First-principles data

With r2SCAN meta-GGA, we obtain for InAl₂N₃ (space group P3m1) (+2.25% biaxial strain in the (10-10) plane) a wavenumber of the lowest-lying optical phonon at the Brillouin zone centre (negative if imaginary) of 62.56 cm^-1. With MACE-MPA-0 (machine-learned potential), we obtain for KLaSn₂O₆ (space group C2/m) a wavenumber of the lowest-lying optical phonon at the Brillouin zone centre (negative if imaginary) of -48.34 cm^-1. Calculations on Te₂Se (space group P6₃mc) (+1% uniaxial strain along [1-100]) with r2SCAN+D3(BJ) yield a wavenumber of the lowest-lying optical phonon at the Brillouin zone centre (negative if imaginary) of 19.94 cm^-1. With DFT (PBEsol), we obtain for KRb₃Cl₄F₄ (space group Amm2) a wavenumber of the lowest-lying optical phonon at the Brillouin zone centre (negative if imaginary) of 48.24 cm^-1. With PET-MAD-S 1.6 (machine-learned potential), we obtain for K2LiYI6 (space group R3) a wavenumber of the lowest-lying optical phonon at the Brillouin zone centre (negative if imaginary) of 22.57 cm^-1. Calculations on Sb₂Se₂Te (space group R3̄m) (-2% uniaxial strain along [11-20]) with DFT-LDA yield a wavenumber of the lowest-lying optical phonon at the Brillouin zone centre (negative if imaginary) of 59.96 cm^-1. With r2SCAN meta-GGA, we obtain for niobium(III) nitride (space group Pm3̄m) (on the lattice of NbO) a wavenumber of the lowest-lying optical phonon at the Brillouin zone centre (negative if imaginary) of 170.8 cm^-1. With PET-MAD-S 1.6 (machine-learned potential), we obtain for SnGe7C4 (space group P3m1) a wavenumber of the lowest-lying optical phonon at the Brillouin zone centre (negative if imaginary) of 51.39 cm^-1. With HSE06 hybrid DFT, we obtain for CaMgLaAg (space group P4mm) a wavenumber of the lowest-lying optical phonon at the Brillouin zone centre (negative if imaginary) of 75.20 cm^-1. Calculations on dihafnium silicide (space group I4/mcm) (+2% uniaxial strain along [110]) with HSE06 hybrid DFT yield a wavenumber of the lowest-lying optical phonon at the Brillouin zone centre (negative if imaginary) of 101.1 cm^-1. With DFT (PBEsol), we obtain for NbPt2 (space group P6/mmm) (at 12 GPa) a wavenumber of the lowest-lying optical phonon at the Brillouin zone centre (negative if imaginary) of 49.34 cm^-1. With HSE06 hybrid DFT, we obtain for chalcopyrite silver gallium ditelluride (-2.25% uniaxial strain along [110], other dimensions held) a wavenumber of the lowest-lying optical phonon at the Brillouin zone centre (negative if imaginary) of 30.88 cm^-1. With HSE06 hybrid DFT, we obtain for Ba2As2O7 (space group Imma) a wavenumber of the lowest-lying optical phonon at the Brillouin zone centre (negative if imaginary) of -157.6 cm^-1. With r2SCAN meta-GGA, we obtain for Li2MgH4 (space group I4/mmm) a wavenumber of the lowest-lying optical phonon at the Brillouin zone centre (negative if imaginary) of -317.2 cm^-1, a mean clamped-ion dielectric constant of 3.382, an orientationally averaged refractive index in the long-wavelength limit of 1.839 and a birefringence n∥ − n⊥ relative to the optic axis of -0.105. With GFN1-xTB (tight binding), we obtain for InAl₂P₂As (space group I4̄m2) a wavenumber of the lowest-lying optical phonon at the Brillouin zone centre (negative if imaginary) of 58.74 cm^-1. With DFT-LDA, we obtain for LaFe₂Ge₂ (space group I4/mmm) a wavenumber of the lowest-lying optical phonon at the Brillouin zone centre (negative if imaginary) of 126.6 cm^-1. With DFT (PBEsol), we obtain for MgH₄O₂Br₂ (space group C2/m) a wavenumber of the lowest-lying optical phonon at the Brillouin zone centre (negative if imaginary) of 44.91 cm^-1, a mean clamped-ion dielectric constant of 2.710 and an orientationally averaged refractive index in the long-wavelength limit of 1.646. Calculations on NiRhF₆ (space group R3̄) (+1.2% biaxial strain in the (0001) plane) with PET-OMat-S (machine-learned potential) yield a wavenumber of the lowest-lying optical phonon at the Brillouin zone centre (negative if imaginary) of 124.1 cm^-1. With DFT (PBEsol), we obtain for Ge₃SeTe₂ (space group P3m1) a wavenumber of the lowest-lying optical phonon at the Brillouin zone centre (negative if imaginary) of 63.21 cm^-1. With DFT-LDA, we obtain for Sr3InO (space group Pm-3m) a wavenumber of the lowest-lying optical phonon at the Brillouin zone centre (negative if imaginary) of 86.51 cm^-1. With r2SCAN meta-GGA, we obtain for WRu₂Ni (space group P4/mmm) a wavenumber of the lowest-lying optical phonon at the Brillouin zone centre (negative if imaginary) of 113.5 cm^-1. With DFT (PBEsol), we obtain for In₂SeMoO₈ (space group Cmmm) (remark: doubtful) a wavenumber of the lowest-lying optical phonon at the Brillouin zone centre (negative if imaginary) of -481.1 cm^-1. Calculations on SnSb₂Te₄ (space group R3̄m) (+2.4% biaxial strain in the (0001) plane) with DFT-LDA yield a wavenumber of the lowest-lying optical phonon at the Brillouin zone centre (negative if imaginary) of 38.12 cm^-1. Calculations on Ag₂HgSiSeTe₃ (space group Cm) with MACE-MPA-0 (machine-learned potential) yield a wavenumber of the lowest-lying optical phonon at the Brillouin zone centre (negative if imaginary) of 20.95 cm^-1.